DFT results

Cu(IO3)2 (space group P21), (100) surface, ending in O over O and O, from the bulk band edges by HSE06 hybrid DFT -> ionization potential 8.22 eV
ε-Ag2V4O11 (space group C2/m), V vacancy, site 4i at 0.15 0 0.15 by HSE06 hybrid DFT (remark: further charges may be stable) -> transition level above valence band (+1/-1) 0.21 eV, transition level below conduction band (+1/-1) 1.68 eV
Ba3TiS5 (space group #140), Ta at the Ti position, under the most favorable growth conditions for the defect by r2SCAN+rVV10 with HSE06 band edges (remark: further charges may be stable) -> formation energy with Fermi level at valence band top (charge +1) -1.11 eV
Li7TaO6 (space group #146), Ni at the Li position, 9b (0.02, 0.73, 0.56) by DD-RSH-CAM (remark: further charges may be stable) -> transition level above valence band (0/-1) 7.72 eV, transition level below conduction band (0/-1) 0.46 eV
tetragonal strontium titanium oxide, diffusion of interstitial Ca, +2 charge state by CCSD(T) embedded in RPA+ (remark: this method missed its lab check) -> migration barrier (in all three dimensions) 1.53 eV
scheelite-type lanthanum arsenate, (001) face, 2 O termination above LaAs, from the bulk band edges by HSE06 hybrid DFT -> ionization potential 8.27 eV
C15H10AgN5O4 (space group #4), (001) face, H (out of CH) termination above H, C, C (out of CH) and H, from the bulk band edges by HSE06 hybrid DFT -> electron affinity 2.06 eV
Sr2FeUO6 (space group #14), (001) face, a half-occupied layer of Sr2O2 termination above 2 O, from the bulk band edges by HSE06 hybrid DFT -> ionization potential 2.70 eV
CdSc2Se4 (space group Fd-3m), (110) surface, ending in half a plane of Sc over Se, from the bulk band edges by r2SCAN+rVV10 -> ionization potential 5.22 eV
AgCuGa2Te2Se2 (space group #5) by r2SCAN+rVV10 with HSE06 band edges (remark: only lower bounds) -> p type limit above valence band -0.12 eV, n type limit below conduction band 0.59 eV
Sn(SCN)F (space group #62), (011) face, S termination above C by r2SCAN+rVV10 -> outer atoms move out from slab middle (S) 0.00 Å
WMo2O6 (space group #136), (001) face, Mo termination above 2 O by r2SCAN+U -> outer atoms move out from slab middle (Mo) -0.16 Å
ScHfSb (space group #129), (100) face, ScHfSb termination above ScHfSb by r2SCAN meta-GGA -> tensile surface stress averaged over directions 2.2 N/m
Zn2V2O7 (space group P-1), (001) surface, ending in O over O and Zn, from the bulk band edges by HSE06 hybrid DFT -> ionization potential 8.21 eV
Sc2Al (space group #194), (10-10) face, ScAl termination above 2 Sc by r2SCAN meta-GGA -> moment within spheres of topmost atoms (Sc) 0.00 μB
H-type lanthanum disilicate, (001) face, O termination above O and LaO2, from the bulk band edges by r2SCAN meta-GGA -> electron affinity 0.84 eV